Simulation summary

gaseous Si(SiMe3)Cl2, name: dichloro(trimethylsilyl)silicon by B2GP-PLYP-D3(BJ)//ωB97X-D3(BJ) → adiabatic ionisation energy 6.71 eV
gaseous allyl, name: allyl radical by r2SCAN-D4//ωB97X-D3(BJ) → adiabatic ionisation energy 8.31 eV
gaseous Mo, name: molybdenum atom by ωB97M-V//ωB97X-D3(BJ) (remark: not checked against measurements) → adiabatic ionisation energy 6.91 eV
gaseous Sn(SiCl3)Cl2, name: dichloro(trichlorosilyl)tin by ωB97M-V//ωB97X-D3(BJ) (remark: not checked against measurements) → adiabatic ionisation energy 7.77 eV
gaseous Rh(CO)(NH3), name: ammine(carbonyl)rhodium by r2SCAN-D4//ωB97X-D3(BJ) (remark: not checked against measurements; a ground state's spin is unsure) → adiabatic ionisation energy 6.98 eV
gaseous ReOF2, name: difluorooxorhenium by B2GP-PLYP-D3(BJ)//ωB97X-D3(BJ) (remark: not checked against measurements; a ground state's spin is unsure) → adiabatic ionisation energy 9.72 eV, AEA 1.54 eV
gaseous BHEt, name: ethylhydridoboron by r2SCAN-D4//ωB97X-D3(BJ) → adiabatic ionisation energy 6.99 eV
gaseous Rh(Me-amd)2, name: bis(N,N'-dimethylacetamidinato)rhodium by B2GP-PLYP-D3(BJ)//ωB97X-D3(BJ) (remark: not checked against measurements; a ground state's spin is unsure) → adiabatic ionisation energy 6.07 eV
gaseous FeH2(CO)4, name: tetracarbonyldihydridoiron by PBE0-D3(BJ)//ωB97X-D3(BJ) (remark: not checked against measurements; a ground state's spin is unsure) → IE_ad (rearranged cation structure) 7.71 eV
gaseous Ge(CH2tBu)Cl3, name: trichloro(neopentyl)germane by r2SCAN-D4//ωB97X-D3(BJ) (remark: not checked against measurements; the ion is at best metastable) → adiabatic ionisation energy 9.45 eV
gaseous C2H3, name: vinyl radical by r2SCAN-D4//ωB97X-D3(BJ) → adiabatic ionisation energy 8.75 eV
gaseous NiClBr, name: bromochloronickel by PBE0-D3(BJ)//ωB97X-D3(BJ) (remark: not checked against measurements; a ground state's spin is unsure) → adiabatic ionisation energy 10.63 eV
gaseous FeCp(NH2), name: amido(cyclopentadienyl)iron by PBE0-D3(BJ)//ωB97X-D3(BJ) (remark: not checked against measurements; a structure keeps a stray imaginary mode) → adiabatic ionisation energy 7.25 eV
gaseous Mn(CO)3, name: tricarbonylmanganese by CCSD(T)//ωB97X-D3(BJ) (remark: a large triples correction; spin-contaminated) → adiabatic ionisation energy 6.55 eV
gaseous Ta(OH), name: hydroxotantalum by B2GP-PLYP-D3(BJ)//ωB97X-D3(BJ) (remark: not checked against measurements; spin-contaminated; a ground state's spin is unsure) → adiabatic ionisation energy 6.78 eV
gaseous SeH(OiPr), name: hydrido(isopropoxo)selenium by r2SCAN-D4//ωB97X-D3(BJ) (remark: not checked against measurements; the ion is at best metastable) → adiabatic ionisation energy 8.19 eV
gaseous CF2Br, name: bromodifluoromethyl radical by ωB97M-V//ωB97X-D3(BJ) → adiabatic ionisation energy 8.26 eV
gaseous C2N2, name: cyanogen by r2SCAN-D4//ωB97X-D3(BJ) → adiabatic ionisation energy 12.89 eV
gaseous BCl(NSi2H6), name: chloro(disilylamido)boron by ωB97M-V//ωB97X-D3(BJ) (remark: not checked against measurements) → adiabatic ionisation energy 6.06 eV
gaseous CHBrI, name: bromoiodomethyl radical by r2SCAN-D4//ωB97X-D3(BJ) → adiabatic ionisation energy 7.95 eV
gaseous MoF4(OH), name: tetrafluoro(hydroxo)molybdenum by r2SCAN-D4//ωB97X-D3(BJ) (remark: not checked against measurements; a structure keeps a stray imaginary mode) → adiabatic ionisation energy 9.18 eV
gaseous [CuBr]2, name: copper monobromide dimer by PBE0-D3(BJ)//ωB97X-D3(BJ) (remark: not checked against measurements) → adiabatic ionisation energy 8.62 eV, E(neutral) − E(anion) with both at the neutral equilibrium geometry 0.82 eV, EA_ad (rearranged anion structure) 1.59 eV, VDE of the rearranged anion 2.36 eV
gaseous FeCp(CO), name: carbonyl(cyclopentadienyl)iron by B2GP-PLYP-D3(BJ)//ωB97X-D3(BJ) (remark: this method's mean absolute error is over its lab check's limit; spin-contaminated; a ground state's spin is unsure) → adiabatic ionisation energy 6.85 eV
gaseous W(CO)2(PH3), name: dicarbonyl(phosphine)tungsten by PBE0-D3(BJ)//ωB97X-D3(BJ) (remark: not checked against measurements; a ground state's spin is unsure) → adiabatic ionisation energy 7.12 eV
gaseous ZnI2, name: zinc diiodide by CCSD(T)//ωB97X-D3(BJ) (remark: not checked against measurements) → adiabatic ionisation energy 9.65 eV, AEA 1.27 eV
gaseous SF3Br, name: bromotrifluorosulfur by r2SCAN-D4//ωB97X-D3(BJ) → adiabatic ionisation energy 9.85 eV
gaseous GaMe2(nBu), name: butyldimethylgallium by r2SCAN-D4//ωB97X-D3(BJ) (remark: not checked against measurements) → adiabatic ionisation energy 7.70 eV
gaseous ZnClBr, name: bromochlorozinc by CCSD(T)//ωB97X-D3(BJ) (remark: not checked against measurements) → adiabatic ionisation energy 10.96 eV, E(neutral) − E(anion) with both at the neutral equilibrium geometry 0.34 eV, AEA 1.09 eV, E(neutral) − E(anion) at the anion's equilibrium geometry 2.35 eV
gaseous NiCl2, name: nickel dichloride by B2GP-PLYP-D3(BJ)//ωB97X-D3(BJ) (remark: not checked against measurements; a ground state's spin is unsure) → adiabatic ionisation energy 11.43 eV
gaseous GeCl3Br, name: bromotrichlorogermane by PBE0-D3(BJ)//ωB97X-D3(BJ) (remark: not checked against measurements) → adiabatic ionisation energy 10.68 eV, E(neutral) − E(anion) with both at the neutral equilibrium geometry 0.97 eV, AEA 2.12 eV, E(neutral) − E(anion) at the anion's equilibrium geometry 3.53 eV
gaseous GaMe2(SMe2), name: (dimethyl sulfide)dimethylgallium by ωB97M-V//ωB97X-D3(BJ) (remark: not checked against measurements) → adiabatic ionisation energy 4.89 eV
gaseous AlCl(StBu), name: (tert-butanethiolato)chloroaluminium by ωB97M-V//ωB97X-D3(BJ) (remark: not checked against measurements) → IE_ad (rearranged cation structure) 6.50 eV